Computed values

ZnHgS$_2$ (Pna2$_1$, orthorhombic) by r2SCAN => highest electromechanical coupling k² in the thickness-shear mode 3.2 %, thin-film piezo coefficient e31f (max.) 0.50 C m⁻², max. energy harvesting FoM 2.0 GPa
metanatrolite (Na2Al2Si3O10) (C2) by r2SCAN => highest electromechanical coupling k² in the thickness-shear mode 3.0 %, thin-film piezo coefficient e31f (max.) 0.31 C m⁻², max. energy harvesting FoM 1.4 GPa
MgNb3O8 (Cm) by PBEsol+U => highest electromechanical coupling k² in the thickness-shear mode 1.8 %, thin-film piezo coefficient e31f (max.) 0.90 C m⁻², max. energy harvesting FoM 1.9 GPa
Ti$_3$O$_3$N$_2$ (Cm, monoclinic) by r2SCAN => highest electromechanical coupling k² in the thickness-shear mode 0.8 %, thin-film piezo coefficient e31f (max.) 0.72 C m⁻², max. energy harvesting FoM 1.1 GPa
InLa$_3$S$_6$ (P2$_1$2$_1$2, orthorhombic) by r2SCAN => highest electromechanical coupling k² in the thickness-shear mode 1.0 %, thin-film piezo coefficient e31f (max.) 0.35 C m⁻², max. energy harvesting FoM 0.69 GPa
CuZn2GaS4 (I-42m) by r2SCAN => highest electromechanical coupling k² in the thickness-shear mode 0.3 %, thin-film piezo coefficient e31f (max.) 0.12 C m⁻², max. energy harvesting FoM 0.2 GPa
Sn4OF6 (P212121) by r2SCAN => highest electromechanical coupling k² in the thickness-shear mode 2.2 %, thin-film piezo coefficient e31f (max.) 0.24 C m⁻², max. energy harvesting FoM 0.41 GPa
CrMgP$_2$O$_7$ (C2, monoclinic) by r2SCAN+U and HSE06 => highest electromechanical coupling k² in the thickness-shear mode 9.4 %, thin-film piezo coefficient e31f (max.) 1.52 C m⁻², max. energy harvesting FoM 12.3 GPa
BiTa$_3$P$_6$O$_{24}$ (R3, rhombohedral) by r2SCAN => highest electromechanical coupling k² in the thickness-shear mode 0.3 %, thin-film piezo coefficient e31f (max.) 0.19 C m⁻², max. energy harvesting FoM 0.4 GPa
Ag2SnTeS2 (Imm2) by r2SCAN+rVV10 and r2SCAN => highest electromechanical coupling k² in the thickness-shear mode 4.0 %, thin-film piezo coefficient e31f (max.) 0.35 C m⁻², max. energy harvesting FoM 1.2 GPa
C$_2$H$_6$N$_4$O$_4$PRb (Fdd2, orthorhombic) by r2SCAN+rVV10 and r2SCAN => highest electromechanical coupling k² in the thickness-shear mode 1.1 %, thin-film piezo coefficient e31f (max.) 0.06 C m⁻², max. energy harvesting FoM 0.09 GPa
Ca2BiO2(AsO4) (Cmc21) by r2SCAN => highest electromechanical coupling k² in the thickness-shear mode 1.2 %, thin-film piezo coefficient e31f (max.) 0.52 C m⁻², max. energy harvesting FoM 2.0 GPa
LaCuO3 (Ama2) by r2SCAN => highest electromechanical coupling k² in the thickness-shear mode 1.3 %, thin-film piezo coefficient e31f (max.) 0.24 C m⁻², max. energy harvesting FoM 0.4 GPa
Cu2InGaS4 (I-4) by r2SCAN => highest electromechanical coupling k² in the thickness-shear mode 0.9 %, thin-film piezo coefficient e31f (max.) 0.22 C m⁻², max. energy harvesting FoM 0.5 GPa
K6MnTe4 (P63mc) by r2SCAN+rVV10 and HSE06 => highest electromechanical coupling k² in the thickness-shear mode 15.4 %, thin-film piezo coefficient e31f (max.) 0.43 C m⁻², max. energy harvesting FoM 2.6 GPa
SnMn$_3$O$_8$ (P6$_3$mc, hexagonal) by r2SCAN+U and HSE06 => highest electromechanical coupling k² in the thickness-shear mode 0.9 %, thin-film piezo coefficient e31f (max.) 0.40 C m⁻², max. energy harvesting FoM 2.1 GPa